Simulation summary

Formula & Case & Theory & Remark & Shift in the vacuum electrostatic potential step, Δ(V$_{above}$ − V$_{below}$) [mV] & 2D switchable OOP polarization (half the absolute change in dipole moment per area) [pC/m] \\
\hline
bilayer of GaSe-type Ga2SSe (Se-Ga-Ga-S from the bottom) on ZrS2 sliding from AbC AccA to AbC BaaB stacking & stacking listed bottom to top, anions in uppercase, layers strained to a common in-plane lattice constant & HSE06-D3(BJ) on r²SCAN+rVV10 geometries & not checked against measurements & -53.1 & 0.235 \\